First-principles data

compound  functional  result
lithium(111) deposited on CuAu3(111)  r2SCAN+rVV10  work of separation per unit area 2.27 J m-2; shortest interatomic distance across the interface 2.48 Å; junction contact potential -2.27 eV
thorium oxyselenide (001) deposited on gallium arsenide (100)  r2SCAN+rVV10  work of separation per unit area 0.794 J m-2; shortest interatomic distance across the interface 2.69 Å; interfacial dipole 0.0700 eV
Pm-3m KMgF3(110) on P42/mnm SnO2(110), fit 2  r2SCAN+rVV10  work of separation per unit area 1.44 J m-2; shortest interatomic distance across the interface 2.03 Å; interfacial dipole -1.42 eV
tetragonal zirconia(001) deposited on strontium titanate (100)  r2SCAN+rVV10  work of separation per unit area 1.41 J m-2; shortest interatomic distance across the interface 1.93 Å; interfacial dipole 0.771 eV